Q: What does diffusion Monte Carlo on cohesion (with LDA's fixed nodes, against r²SCAN+rVV10) give for potassium bromate (R3m, No. 160)?
A: The correction by diffusion Monte Carlo to the cohesive energy is -0.27 eV per atom.

Q: What does diffusion Monte Carlo on cohesion (with LDA's fixed nodes, against r²SCAN+rVV10) give for C2H7N (P21/c, No. 14)?
A: The correction by diffusion Monte Carlo to the cohesive energy is 0.02 eV per atom.

Q: What does diffusion Monte Carlo on cohesion (with LDA's fixed nodes, against r²SCAN+rVV10) give for Be2SeS (I-42d)?
A: The correction by diffusion Monte Carlo to the cohesive energy is -0.27 eV per atom.

Task: estimate the diffusion Monte Carlo on cohesion (with LDA's fixed nodes, against r²SCAN+rVV10) result for RbSbS2 (P-1, No. 2).
Answer: correction by diffusion Monte Carlo to the cohesive energy -0.16 eV per atom

Q: What does diffusion Monte Carlo on cohesion (with LDA's fixed nodes, against r²SCAN+rVV10) give for ClOF (Cc)?
A: The correction by diffusion Monte Carlo to the cohesive energy is -0.29 eV per atom.

Q: What does diffusion Monte Carlo on cohesion (with LDA's fixed nodes, against r²SCAN) give for CaSrLi2N2 (P-4m2, No. 115)?
A: The correction by diffusion Monte Carlo to the cohesive energy is -0.09 eV per atom.

Task: estimate the diffusion Monte Carlo on cohesion (with LDA's fixed nodes, against r²SCAN+rVV10) result for Ca2BaP2 (P-3m1, No. 164).
Answer: correction by diffusion Monte Carlo to the cohesive energy -0.30 eV per atom

Task: estimate the diffusion Monte Carlo on cohesion (with LDA's fixed nodes, against r²SCAN+rVV10) result for MgB7 (Imma).
Answer: correction by diffusion Monte Carlo to the cohesive energy -0.29 eV per atom

Task: estimate the diffusion Monte Carlo on cohesion (with LDA's fixed nodes, against r²SCAN) result for BeNaSb (P63/mmc, No. 194).
Answer: correction by diffusion Monte Carlo to the cohesive energy -0.16 eV per atom

Q: What does diffusion Monte Carlo on cohesion (with LDA's fixed nodes, against r²SCAN) give for CdClF (P213, No. 198)?
A: The correction by diffusion Monte Carlo to the cohesive energy is -0.08 eV per atom.

Q: What does diffusion Monte Carlo on cohesion (with LDA's fixed nodes, against r²SCAN+rVV10) give for Sr4As2O (I4/mmm)?
A: The correction by diffusion Monte Carlo to the cohesive energy is -0.28 eV per atom.

Task: estimate the diffusion Monte Carlo on cohesion (with LDA's fixed nodes, against r²SCAN+rVV10) result for ScNaS2 (R-3m, No. 166).
Answer: correction by diffusion Monte Carlo to the cohesive energy -0.25 eV per atom

Q: What does diffusion Monte Carlo on cohesion (with LDA's fixed nodes, against r²SCAN) give for Mg3SiS4Br2 (P21, No. 4)?
A: The correction by diffusion Monte Carlo to the cohesive energy is -0.02 eV per atom.

Task: estimate the diffusion Monte Carlo on cohesion (with LDA's fixed nodes, against r²SCAN+rVV10) result for rocksalt strontium monosulfide (Fm-3m, No. 225).
Answer: correction by diffusion Monte Carlo to the cohesive energy -0.24 eV per atom

Task: estimate the diffusion Monte Carlo on cohesion (with LDA's fixed nodes, against r²SCAN) result for B6As (R-3m).
Answer: correction by diffusion Monte Carlo to the cohesive energy -0.11 eV per atom

Q: What does diffusion Monte Carlo on cohesion (with LDA's fixed nodes, against r²SCAN+rVV10) give for BeBa2P2 (Ibam, No. 72)?
A: The correction by diffusion Monte Carlo to the cohesive energy is -0.36 eV per atom.